PBE0-D3(BJ)/SMD//B3LYP-D4 run on aqueous reaction Si(OH)3-OH + H3O⁺ (acid hydrolysis of the Si-O bond), 1 further explicit water, etchant at 1 mol/L, associative path (remark: this method missed its lab check; with so few waters the separated reactants lie too high, so the etchant seems too reactive) finished: free energy of the pre-reaction complex with respect to the isolated reactants at 25 °C = 18.0 kJ mol⁻¹, relative Gibbs energy of the intermediate adduct (25 °C, separated reactants taken as zero) = 60.5 kJ mol⁻¹, product-complex free energy at 25 °C, referenced to the free reactants = 18.2 kJ mol⁻¹
ωB97M-V/C-PCM//B3LYP-D4 run on wet-etch step in which H3PO4 in water breaks the Zr-O bond of the ZrO2 cluster model Zr(OH)F2-OZr(OH)3, 3 additional explicit waters, etchant concentration 1 mol/L, via initial coordination of the entering group to the metal (remark: this method missed its lab check; includes the metal's uptake of water; the metal may hold too few waters; forms with a further bridge, which can be much lower, were left out) finished: free energy of the pre-reaction complex with respect to the isolated reactants at 25 °C = -144.6 kJ mol⁻¹, relative Gibbs energy of TS1 (Zr-O formation, 25 °C, separated reactants taken as zero) = -134.6 kJ mol⁻¹, G_rel of the 1st intermediate (intact bond, new metal-bound group other than H2O, T = 25 °C, referenced to separated reactants) = -196.6 kJ mol⁻¹, ΔG of TS2 vs. separated reactants (H transfer, 25 °C) = -158.3 kJ mol⁻¹, relative free energy of the bond-intact second intermediate bearing a new non-aqua ligand on the metal (25 °C, sum of isolated reactants set to zero) = -180.3 kJ mol⁻¹, relative Gibbs energy of the third transition state (Zr-O bond formation, 25 °C, separated reactants = 0) = -139.6 kJ mol⁻¹
LC-ωPBE-D3(BJ)/SMD//B3LYP-D4 run on OH⁻-driven scission of the Si–P bond of SiF3–PH2, a cluster model of P-doped silicon, in aqueous solution, 3 additional explicit water molecules, 1 M etchant, associative mechanism (remark: this method missed its lab check) finished: free energy of the pre-reaction complex with respect to the isolated reactants at 25 °C = 32.4 kJ mol⁻¹, free energy of intermediate 1 (adduct) at 25 °C with respect to the separated reactants = -71.3 kJ mol⁻¹, relative free energy of TS2 at 25 °C (Si-P cleavage, separated reactants taken as zero) = -2.6 kJ mol⁻¹, ΔG(IM2) relative to isolated reactants (bond cleaved, new group on central atom, T = 25 °C) = -22.8 kJ mol⁻¹, product-complex free energy at 25 °C, referenced to the free reactants = -151.3 kJ mol⁻¹
ωB97M-V/SMD//B3LYP-D4 run on the aqueous cleavage of the Si-O bond of Si(CH3)(OH)2-OSiH3 (a cluster model of a low-k organosilicate) by F⁻, 1 further explicit water, etchant at 1 mol/L, associative path (remark: this method missed its lab check; with so few waters the separated reactants lie too high, so the etchant seems too reactive) finished: free energy of the pre-reaction complex with respect to the isolated reactants at 25 °C = -15.6 kJ mol⁻¹, relative Gibbs energy of TS1 (Si-F formation, 25 °C, separated reactants taken as zero) = 10.9 kJ mol⁻¹, relative Gibbs energy of the intermediate adduct (25 °C, separated reactants taken as zero) = 1.8 kJ mol⁻¹, relative free energy of TS2 at 25 °C (Si-O cleavage, separated reactants taken as zero) = 23.9 kJ mol⁻¹, product-complex free energy at 25 °C, referenced to the free reactants = -0.6 kJ mol⁻¹
r²SCAN-D4/SMD//B3LYP-D4 run on the aqueous oxidation of the Si-C bond of SiF3-CH2SiH3 (a cluster model of SiC or SiCO) by HO2⁻, 3 further explicit waters, etchant at 1 mol/L, multistep oxidation (remark: this method missed its lab check) finished: free energy of the pre-reaction complex with respect to the isolated reactants at 25 °C = 25.3 kJ mol⁻¹, free energy of intermediate 1 (adduct) at 25 °C with respect to the separated reactants = -33.2 kJ mol⁻¹, ΔG‡(TS2) with respect to the separated reactants for Si–O bond formation at 25 °C = -8.5 kJ mol⁻¹, relative Gibbs energy of the adduct INT2 (25 °C, separated reactants as zero) = -9.3 kJ mol⁻¹, Gibbs energy of the third transition state relative to the separated reactants (C-O forms, Si-C breaks, O-O breaks and H transfer, 25 °C) = 40.4 kJ/mol, product-complex free energy at 25 °C, referenced to the free reactants = -356.5 kJ mol⁻¹
ωB97M-V/SMD//B3LYP-D4 run on hydrolytic Si–N scission mediated by aqueous NH3 in a Si(NHSiH3)(NH2)2-NH2 cluster representing silicon nitride, 3 additional explicit water molecules, 1 M etchant, associative mechanism (remark: this method missed its lab check) finished: free energy of the pre-reaction complex with respect to the isolated reactants at 25 °C = 16.7 kJ mol⁻¹, relative Gibbs energy of TS1 (Si-O bond forming and H transfer, 25 °C, separated reactants taken as zero) = 68.9 kJ mol⁻¹, free energy of intermediate 1 (adduct) at 25 °C with respect to the separated reactants = 68.2 kJ mol⁻¹, ΔG of TS2 vs. separated reactants (H transfer, 25 °C) = 68.4 kJ mol⁻¹, relative Gibbs energy of the adduct INT2 (25 °C, separated reactants as zero) = 8.0 kJ mol⁻¹, G(INT3, adduct) − G(separated reactants) at 25 °C = 3.3 kJ mol⁻¹
r²SCAN-D4/SMD//B3LYP-D4 run on the aqueous cleavage of the Sc-N bond of ScF2(H2O)-NHSc(OH)2(H2O) (a cluster model of ScN) by H2O2 (keeping its O-O bond), 3 further explicit waters, etchant at 1 mol/L, a path on which the metal first binds the new group (remark: this method missed its lab check; includes the metal's uptake of water; the metal may hold too few waters; forms with a further bridge, which can be much lower, were left out) finished: free energy of the pre-reaction complex with respect to the isolated reactants at 25 °C = -80.5 kJ mol⁻¹, relative Gibbs energy of TS1 (Sc-O bond forming and H transfer, 25 °C, separated reactants taken as zero) = -56.9 kJ mol⁻¹, Gibbs energy with respect to the infinitely separated reactants of the intermediate with the bond intact and a new group other than water coordinated to the metal at 25 °C = -99.4 kJ mol⁻¹, G(TS2) − G(separated reactants) for Sc–N bond breaking with H transfer at 25 °C = -65.7 kJ mol⁻¹, product-complex free energy at 25 °C, referenced to the free reactants = -168.2 kJ mol⁻¹
LC-ωPBE-D3(BJ)/SMD//B3LYP-D4 run on the aqueous cleavage of the Si-C bond of SiH-CH2 at a corner of the cage Si4(CH2)6, whose other corners bear H (a cluster model of SiC) by water, 3 further explicit waters, in pure water, associative path (remark: this method missed its lab check) finished: free energy of the pre-reaction complex with respect to the isolated reactants at 25 °C = 20.5 kJ mol⁻¹, relative Gibbs energy of the intermediate adduct (25 °C, separated reactants taken as zero) = 190.6 kJ mol⁻¹, ΔG of TS2 vs. separated reactants (Si–C cleavage + H transfer, 25 °C) = 226.3 kJ mol⁻¹, product-complex free energy at 25 °C, referenced to the free reactants = -39.6 kJ mol⁻¹
PBE0-D3(BJ)/SMD//B3LYP-D4 run on Hf–N bond cleavage in HfF3-NHHf(OH)3 (a cluster model of the oxidized hafnium nitride surface) by F⁻ in aqueous solution, 3 additional explicit waters, etchant concentration 1 mol/L, via initial coordination of the entering group to the metal (remark: this method missed its lab check; includes the metal's uptake of water; the metal may hold too few waters; forms with a further bridge, which can be much lower, were left out) finished: free energy of the pre-reaction complex with respect to the isolated reactants at 25 °C = -141.6 kJ mol⁻¹, relative Gibbs energy of TS1 (Hf-F formation, 25 °C, separated reactants taken as zero) = -124.6 kJ mol⁻¹, Gibbs energy with respect to the infinitely separated reactants of the intermediate with the bond intact and a new group other than water coordinated to the metal at 25 °C = -206.1 kJ mol⁻¹, relative free energy of TS2 at 25 °C (Hf-N cleavage, separated reactants taken as zero) = -114.6 kJ mol⁻¹, product-complex free energy at 25 °C, referenced to the free reactants = -233.7 kJ mol⁻¹
ωB97M-V/C-PCM//B3LYP-D4 run on aqueous Sn(OH)-OSnOH + OH⁻ reaction (Sn–O cleavage, SnO cluster model), explicit solvation by 3 extra waters, 1 molar etchant, hydrolytic mechanism (remark: this method missed its lab check; includes the metal's uptake of water; the metal may hold too few waters; forms with a further bridge, which can be much lower, were left out) finished: free energy of the pre-reaction complex with respect to the isolated reactants at 25 °C = -127.3 kJ mol⁻¹, product-complex free energy at 25 °C, referenced to the free reactants = -107.4 kJ mol⁻¹
LC-ωPBE-D3(BJ)/SMD//B3LYP-D4 run on neutral aqueous hydrolysis of Si(OSiH3)F2–OSiH3 (a cluster mimicking SiO2) at the Si–O bond, 2 additional explicit water molecules, pure water, associative mechanism (remark: this method missed its lab check) finished: free energy of the pre-reaction complex with respect to the isolated reactants at 25 °C = 31.9 kJ mol⁻¹, relative Gibbs energy of TS1 (Si-O formation, 25 °C, separated reactants taken as zero) = 46.2 kJ mol⁻¹, free energy of intermediate 1 (adduct) at 25 °C with respect to the separated reactants = 25.5 kJ mol⁻¹, ΔG of TS2 vs. separated reactants (H transfer, 25 °C) = 59.2 kJ mol⁻¹, relative Gibbs energy of the adduct INT2 (25 °C, separated reactants as zero) = 39.0 kJ mol⁻¹, G(INT3, adduct) − G(separated reactants) at 25 °C = 46.7 kJ mol⁻¹
r²SCAN-D4/SMD//B3LYP-D4 run on wet-etch cleavage of the Si-C bond of SiF3-CH2OH by OH⁻ in water (cluster stand-in for an as-deposited or plasma-exposed low-k film), 3 additional explicit water molecules, 1 M etchant, associative mechanism (remark: this method missed its lab check) finished: free energy of the pre-reaction complex with respect to the isolated reactants at 25 °C = 0.0 kJ mol⁻¹, relative Gibbs energy of TS1 (Si-O bond forming and H transfer, 25 °C, separated reactants taken as zero) = 10.5 kJ mol⁻¹, relative Gibbs energy of the intermediate adduct (25 °C, separated reactants taken as zero) = -72.8 kJ mol⁻¹, ΔG of TS2 relative to the separated reactants (Si–O formation, Si–C cleavage and H transfer, 25 °C) = 52.2 kJ mol⁻¹, product-complex free energy at 25 °C, referenced to the free reactants = -182.0 kJ mol⁻¹
PBE0-D3(BJ)/SMD//B3LYP-D4 run on reaction of HF with the tin silicate model compound SnF3-OSi(OH)3 to break the Sn–O bond under aqueous conditions, 3 additional explicit waters, etchant concentration 1 mol/L, via initial coordination of the entering group to the metal (remark: this method missed its lab check; includes the metal's uptake of water; the metal may hold too few waters; forms with a further bridge, which can be much lower, were left out) finished: free energy of the pre-reaction complex with respect to the isolated reactants at 25 °C = -99.4 kJ mol⁻¹, relative Gibbs energy of TS1 (Sn-F formation, 25 °C, separated reactants taken as zero) = -45.5 kJ mol⁻¹, G_rel of the 1st intermediate (intact bond, new metal-bound group other than H2O, T = 25 °C, referenced to separated reactants) = -111.7 kJ mol⁻¹, ΔG of TS2 vs. separated reactants (H transfer, 25 °C) = -106.8 kJ mol⁻¹, relative free energy of the bond-intact second intermediate bearing a new non-aqua ligand on the metal (25 °C, sum of isolated reactants set to zero) = -115.7 kJ mol⁻¹, Gibbs energy ΔG of the Sn–O bond-breaking transition state TS3 at 25 °C referenced to infinitely separated reactants = -55.3 kJ mol⁻¹
ωB97M-V/SMD//B3LYP-D4 run on aqueous ring-opening hydrolysis of SiF2NH(SiH2NH)3 (a cluster representing silicon nitride) via H3PO4-assisted Si–N cleavage at SiF2-NH, 3 additional explicit water molecules, 1 M etchant, associative mechanism (remark: this method missed its lab check) finished: free energy of the pre-reaction complex with respect to the isolated reactants at 25 °C = 29.6 kJ mol⁻¹, relative Gibbs energy of TS1 (Si-O formation, 25 °C, separated reactants taken as zero) = 32.5 kJ mol⁻¹, free energy of intermediate 1 (adduct) at 25 °C with respect to the separated reactants = 19.4 kJ mol⁻¹, ΔG of TS2 vs. separated reactants (H transfer, 25 °C) = 29.3 kJ mol⁻¹, relative Gibbs energy of the adduct INT2 (25 °C, separated reactants as zero) = 11.0 kJ mol⁻¹, relative Gibbs energy of the third transition state (Si-O bond formation, 25 °C, separated reactants = 0) = 37.7 kJ mol⁻¹
ωB97M-V/SMD//B3LYP-D4 run on aqueous-phase reaction Si(OH)3-Si(SiH3)2GeH3 + F⁻ (Si–Si cleavage, SiGe cluster model), 3 additional explicit water molecules, 1 M etchant, associative mechanism (remark: this method missed its lab check) finished: free energy of the pre-reaction complex with respect to the isolated reactants at 25 °C = 12.4 kJ mol⁻¹, relative Gibbs energy of TS1 (Si-F formation, 25 °C, separated reactants taken as zero) = 36.5 kJ mol⁻¹, free energy of intermediate 1 (adduct) at 25 °C with respect to the separated reactants = 21.1 kJ mol⁻¹, Gibbs free energy of TS2 (Si–Si bond cleavage) relative to the separated reactants at 25 °C = 29.0 kJ mol⁻¹, ΔG(IM2) relative to isolated reactants (bond cleaved, new group on central atom, T = 25 °C) = -11.4 kJ mol⁻¹, G(TS3, H transfer) − G(isolated reactants) at 25 °C = 8.6 kJ mol⁻¹
LC-ωPBE-D3(BJ)/SMD//B3LYP-D4 run on aqueous Si(GeH3)(OH)F-GeH3 + OH⁻ reaction (Si–Ge cleavage, SiGe cluster model), 3 additional explicit water molecules, 1 M etchant, associative mechanism (remark: this method missed its lab check) finished: free energy of the pre-reaction complex with respect to the isolated reactants at 25 °C = -14.7 kJ mol⁻¹, ΔG(separated reactants → TS1) for Si-O formation with 2 H transfers at 25 °C = 27.1 kJ mol⁻¹, free energy of intermediate 1 (adduct) at 25 °C with respect to the separated reactants = -20.3 kJ mol⁻¹, relative free energy of TS2 at 25 °C (Si-Ge cleavage, separated reactants taken as zero) = 1.0 kJ mol⁻¹, ΔG(IM2) relative to isolated reactants (bond cleaved, new group on central atom, T = 25 °C) = -23.6 kJ mol⁻¹, G(TS3, H transfer) − G(isolated reactants) at 25 °C = -22.8 kJ mol⁻¹
LC-ωPBE-D3(BJ)/SMD//B3LYP-D4 run on wet-etch step in which HF in water breaks the Zr-O bond of the ZrO2 cluster model Zr(OH)3-OZr(OH)3, 2 additional explicit waters, etchant concentration 1 mol/L, via initial coordination of the entering group to the metal (remark: this method missed its lab check; includes the metal's uptake of water; the metal may hold too few waters; forms with a further bridge, which can be much lower, were left out) finished: free energy of the pre-reaction complex with respect to the isolated reactants at 25 °C = -44.0 kJ mol⁻¹, relative Gibbs energy of TS1 (Zr-F formation, 25 °C, separated reactants taken as zero) = -25.5 kJ mol⁻¹, G_rel of the 1st intermediate (intact bond, new metal-bound group other than H2O, T = 25 °C, referenced to separated reactants) = -94.1 kJ mol⁻¹, ΔG of TS2 vs. separated reactants (H transfer, 25 °C) = -44.1 kJ mol⁻¹, relative free energy of the bond-intact second intermediate bearing a new non-aqua ligand on the metal (25 °C, sum of isolated reactants set to zero) = -101.8 kJ mol⁻¹, Gibbs energy ΔG of the Zr–O bond-breaking transition state TS3 at 25 °C referenced to infinitely separated reactants = -52.1 kJ mol⁻¹
ωB97M-V/C-PCM//B3LYP-D4 run on aqueous reaction of HCl with GeF3-NHGe(OH)3 (a model cluster for the oxidised surface of germanium nitride) that breaks the Ge–N bond, associative mechanism, 3 additional explicit waters, preformed etchant complex at 1 mol/L (remark: this method missed its lab check) finished: free energy of the pre-reaction complex with respect to the isolated reactants at 25 °C = 28.0 kJ mol⁻¹, free energy of intermediate 1 (adduct) at 25 °C with respect to the separated reactants = -16.2 kJ mol⁻¹, ΔG of TS2 vs. separated reactants (H transfer, 25 °C) = -3.0 kJ mol⁻¹, relative Gibbs energy of the adduct INT2 (25 °C, separated reactants as zero) = -19.8 kJ mol⁻¹, relative Gibbs energy of the third transition state (Ge-O bond formation, 25 °C, separated reactants = 0) = -18.0 kJ mol⁻¹, G(INT3, adduct) − G(separated reactants) at 25 °C = -70.5 kJ mol⁻¹
r²SCAN-D4/SMD//B3LYP-D4 run on wet-etch step in which HF in water breaks the Ge-Si bond of the SiGe cluster model GeH2(SiH3)-SiH3, with 2 extra water molecules treated explicitly, 1 mol L⁻¹ etchant, direct pathway involving no adduct (remark: this method missed its lab check) finished: free energy of the pre-reaction complex with respect to the isolated reactants at 25 °C = 31.1 kJ mol⁻¹, G_rel of the TS (Ge–F formation + Ge–Si scission + 3 H transfers, 25 °C, zero at isolated reactants) = 181.9 kJ mol⁻¹, product-complex free energy at 25 °C, referenced to the free reactants = 26.8 kJ mol⁻¹
LC-ωPBE-D3(BJ)/SMD//B3LYP-D4 run on the aqueous cleavage of the Si-O bond of Si(CH3)(OH)2-OSiH3 (a cluster model of a low-k organosilicate) by OH⁻, 2 further explicit waters, etchant at 1 mol/L, associative path (remark: this method missed its lab check) finished: free energy of the pre-reaction complex with respect to the isolated reactants at 25 °C = -13.2 kJ mol⁻¹, relative Gibbs energy of TS1 (Si-O formation, 25 °C, separated reactants taken as zero) = 45.7 kJ mol⁻¹, relative Gibbs energy of the intermediate adduct (25 °C, separated reactants taken as zero) = 22.8 kJ mol⁻¹, relative free energy of TS2 at 25 °C (Si-O cleavage, separated reactants taken as zero) = 34.1 kJ mol⁻¹, product-complex free energy at 25 °C, referenced to the free reactants = -18.5 kJ mol⁻¹
PBE0-D3(BJ)/SMD//B3LYP-D4 run on the aqueous cleavage of the Mo-N bond of MoO2(OH)-NHMoO2OH (a cluster model of the oxidised surface of a nitride of Mo) by H2O2 (keeping its O-O bond), 3 further explicit waters, etchant at 1 mol/L, a path on which the metal first binds the new group (remark: this method missed its lab check; includes the metal's uptake of water; the metal may hold too few waters; forms with a further bridge, which can be much lower, were left out) finished: free energy of the pre-reaction complex with respect to the isolated reactants at 25 °C = 6.0 kJ mol⁻¹, relative Gibbs energy of TS1 (Mo-O formation, 25 °C, separated reactants taken as zero) = 7.6 kJ mol⁻¹, G_rel of the 1st intermediate (intact bond, new metal-bound group other than H2O, T = 25 °C, referenced to separated reactants) = -3.5 kJ mol⁻¹, ΔG of TS2 vs. separated reactants (H transfer, 25 °C) = 5.0 kJ mol⁻¹, relative free energy of the bond-intact second intermediate bearing a new non-aqua ligand on the metal (25 °C, sum of isolated reactants set to zero) = -6.2 kJ mol⁻¹, Gibbs energy ΔG of the Mo–N bond-breaking transition state TS3 at 25 °C referenced to infinitely separated reactants = -5.2 kJ mol⁻¹
ωB97M-V/C-PCM//B3LYP-D4 run on aqueous oxidation of the Si-H bond of Si(OH)-H on an edge of a ten-atom cage cut from silicon and capped with H, as on a (100) face (a cluster model of silicon) by H2O2 with F⁻, 3 extra explicit H2O, preassociated etchant at 1 mol/L, multistep oxidation (remark: this method missed its lab check) finished: free energy of the pre-reaction complex with respect to the isolated reactants at 25 °C = 13.2 kJ mol⁻¹, relative Gibbs energy of TS1 (Si-O bond forming and H transfer, 25 °C, separated reactants taken as zero) = 47.3 kJ mol⁻¹, relative Gibbs energy of the intermediate adduct (25 °C, separated reactants taken as zero) = 38.9 kJ mol⁻¹, Gibbs free energy of TS2 (H–O formation, Si–H and O–O cleavage, H transfer) relative to the separated reactants at 25 °C = 86.6 kJ mol⁻¹, product-complex free energy at 25 °C, referenced to the free reactants = -427.4 kJ mol⁻¹
DLPNO-CCSD(T)/CBS//B3LYP-D4 plus ωB97M-V/SMD solvation run on F⁻ attack on a Si(OH)2F-OSi(OH)3 cluster representing SiO2 with Si–O bond rupture in aqueous medium, no added explicit waters, c(etchant) = 1 mol dm⁻³, via an associative pathway (remark: this method missed its lab check; with so few waters the separated reactants lie too high, so the etchant seems too reactive) finished: free energy of the pre-reaction complex with respect to the isolated reactants at 25 °C = -70.2 kJ mol⁻¹, relative Gibbs energy of TS1 (Si-F formation, 25 °C, separated reactants taken as zero) = -57.7 kJ mol⁻¹, relative Gibbs energy of the intermediate adduct (25 °C, separated reactants taken as zero) = -84.3 kJ mol⁻¹, G(TS2) − G(separated reactants) for Si–O bond breaking with H transfer at 25 °C = -18.2 kJ mol⁻¹, product-complex free energy at 25 °C, referenced to the free reactants = -55.3 kJ mol⁻¹
ωB97M-V/C-PCM//B3LYP-D4 run on Si–Si bond cleavage in the silicon cluster model SiH3-SiH3 by HF2⁻ in aqueous solution, no added explicit waters, c(etchant) = 1 mol dm⁻³, via an associative pathway (remark: this method missed its lab check; with so few waters the separated reactants lie too high, so the etchant seems too reactive) finished: free energy of the pre-reaction complex with respect to the isolated reactants at 25 °C = 25.1 kJ mol⁻¹, relative Gibbs energy of TS1 (Si-F formation, 25 °C, separated reactants taken as zero) = 68.7 kJ mol⁻¹, relative Gibbs energy of the intermediate adduct (25 °C, separated reactants taken as zero) = 51.2 kJ mol⁻¹, relative Gibbs free energy of transition state 2 at 25 °C (Si–Si bond cleavage and H transfer, separated reactants taken as zero) = 71.0 kJ mol⁻¹, product-complex free energy at 25 °C, referenced to the free reactants = -93.4 kJ mol⁻¹
PBE0-D3(BJ)/SMD//B3LYP-D4 run on the aqueous cleavage of the Si-O bond of Si(C(CH3)3)(CH3)2-OSiH3 (a cluster model of a silylated oxide or low-k film) by H3PO4, 3 further explicit waters, etchant at 1 mol/L, direct path with no adduct (remark: this method missed its lab check) finished: free energy of the pre-reaction complex with respect to the isolated reactants at 25 °C = 21.5 kJ mol⁻¹, relative free energy of the TS (Si-O formation, Si-O cleavage and 3 H transfers, separated reactants = 0, 25 °C) = 134.0 kJ mol⁻¹, product-complex free energy at 25 °C, referenced to the free reactants = 6.2 kJ mol⁻¹
LC-ωPBE-D3(BJ)/SMD//B3LYP-D4 run on combined attack of HF and H3O⁺ on a SnF3-OSn(OH)3 cluster representing SnO2 with Sn–O bond rupture in aqueous medium, 1 M pre-complexed etchant, +3 explicit H2O, new metal-ligand bond forms first (remark: this method missed its lab check; includes the metal's uptake of water; the metal may hold too few waters; forms with a further bridge, which can be much lower, were left out) finished: free energy of the pre-reaction complex with respect to the isolated reactants at 25 °C = -165.6 kJ mol⁻¹, relative Gibbs energy of TS1 (Sn-F bond forming and H transfer, 25 °C, separated reactants taken as zero) = -102.8 kJ mol⁻¹, Gibbs energy with respect to the infinitely separated reactants of the intermediate with the bond intact and a new group other than water coordinated to the metal at 25 °C = -189.4 kJ mol⁻¹, relative free energy of TS2 at 25 °C (Sn-O cleavage, separated reactants taken as zero) = -121.5 kJ mol⁻¹
LC-ωPBE-D3(BJ)/SMD//B3LYP-D4 run on wet-etch step in which HF in water breaks the Ti-O bond of the TiO2 cluster model Ti(OH)3-OTi(OH)3, 1 more explicit water molecule(s), etchant 1 M, mechanism in which the metal first takes up the new group (remark: this method missed its lab check; includes the metal's uptake of water; the metal may hold too few waters; forms with a further bridge, which can be much lower, were left out) finished: free energy of the pre-reaction complex with respect to the isolated reactants at 25 °C = 13.5 kJ mol⁻¹, Gibbs energy with respect to the infinitely separated reactants of the intermediate with the bond intact and a new group other than water coordinated to the metal at 25 °C = -28.2 kJ mol⁻¹, relative free energy of TS2 at 25 °C (Ti-O cleavage, separated reactants taken as zero) = 20.8 kJ mol⁻¹, product-complex free energy at 25 °C, referenced to the free reactants = 4.5 kJ mol⁻¹
PBE0-D3(BJ)/SMD//B3LYP-D4 run on cleavage of the SiF-Si back bond (the Si-Si bond) by aqueous HF2⁻ and NH4⁺ at a corner of a ten-atom Si cluster capped with H, representing a Si(111) face, associative mechanism, 3 additional explicit waters, preformed etchant complex at 1 mol/L (remark: this method missed its lab check) finished: free energy of the pre-reaction complex with respect to the isolated reactants at 25 °C = 25.3 kJ mol⁻¹, relative Gibbs energy of TS1 (Si-F bond forming and H transfer, 25 °C, separated reactants taken as zero) = 58.7 kJ mol⁻¹, free energy of intermediate 1 (adduct) at 25 °C with respect to the separated reactants = 41.4 kJ mol⁻¹, ΔG(IM2) relative to isolated reactants (bond cleaved, new group on central atom, T = 25 °C) = 81.5 kJ mol⁻¹, G_rel of the 3rd TS (2 H transfers, T = 25 °C, separated reactants as reference) = 86.9 kJ mol⁻¹, product-complex free energy at 25 °C, referenced to the free reactants = -48.0 kJ mol⁻¹
ωB97M-V/SMD//B3LYP-D4 run on SiF2–NH linkage (Si–N) in the cyclic silicon nitride cluster SiF2NH(SiH2NH) cleaved by HF together with H3O⁺ in aqueous solution, associative mechanism, 3 additional explicit waters, preformed etchant complex at 1 mol/L (remark: this method missed its lab check) finished: free energy of the pre-reaction complex with respect to the isolated reactants at 25 °C = 27.2 kJ mol⁻¹, free energy of intermediate 1 (adduct) at 25 °C with respect to the separated reactants = -86.1 kJ mol⁻¹, relative Gibbs energy of the adduct INT2 (25 °C, separated reactants as zero) = -84.5 kJ mol⁻¹, product-complex free energy at 25 °C, referenced to the free reactants = -143.4 kJ mol⁻¹
r²SCAN-D4/SMD//B3LYP-D4 run on aluminum silicate model compound SiF3-OAl(OH)2(H2O) undergoing Si–O cleavage by HF in aqueous medium, 3 additional explicit water molecules, 1 M etchant, associative mechanism (remark: this method missed its lab check; includes the metal's uptake of water; the metal may hold too few waters; forms with a further bridge, which can be much lower, were left out) finished: free energy of the pre-reaction complex with respect to the isolated reactants at 25 °C = -25.6 kJ mol⁻¹, relative Gibbs energy of TS1 (Si-F formation, 25 °C, separated reactants taken as zero) = -6.1 kJ mol⁻¹, free energy of intermediate 1 (adduct) at 25 °C with respect to the separated reactants = -26.8 kJ mol⁻¹, ΔG of TS2 vs. separated reactants (H transfer, 25 °C) = -19.4 kJ mol⁻¹, relative Gibbs energy of the adduct INT2 (25 °C, separated reactants as zero) = -20.2 kJ mol⁻¹, relative Gibbs energy of the third transition state (Si-O bond formation, 25 °C, separated reactants = 0) = 7.2 kJ mol⁻¹
ωB97M-V/SMD//B3LYP-D4 run on aqueous TaO(OH)2-OTaO(OH)2 + OH⁻ reaction (Ta–O cleavage, Ta2O5 cluster model), no further explicit waters, etchant at 1 mol/L, hydrolysis (remark: this method missed its lab check; includes the metal's uptake of water; the metal may hold too few waters; with so few waters the separated reactants lie too high, so the etchant seems too reactive; forms with a further bridge, which can be much lower, were left out) finished: free energy of the pre-reaction complex with respect to the isolated reactants at 25 °C = -124.5 kJ mol⁻¹, product-complex free energy at 25 °C, referenced to the free reactants = -56.0 kJ mol⁻¹
LC-ωPBE-D3(BJ)/SMD//B3LYP-D4 run on SiH(GeH3)2-H cluster modelling SiGe, with its Si-H bond oxidized by CH3C(O)OOH + HF in aqueous solution, one-step oxidation mechanism, with 3 additional explicit waters, etchant as a preformed complex at 1 M (remark: this method missed its lab check) finished: free energy of the pre-reaction complex with respect to the isolated reactants at 25 °C = 21.7 kJ mol⁻¹, free energy of activation relative to isolated reactants at 25 °C for silicon–oxygen and hydrogen–oxygen bond formation with silicon–hydrogen and oxygen–oxygen bond cleavage and transfer of 4 H = 158.1 kJ mol⁻¹, product-complex free energy at 25 °C, referenced to the free reactants = -398.0 kJ mol⁻¹